Task: estimate the r²SCAN+D3(BJ) result for cubic Al3InN4 (space group Pm-3m, No. 221) (remark: doubtful: it includes the strain energy of another functional's geometry).
Answer: mixing enthalpy with respect to Fm-3m AlN and Fm-3m InN 294.1 meV atom⁻¹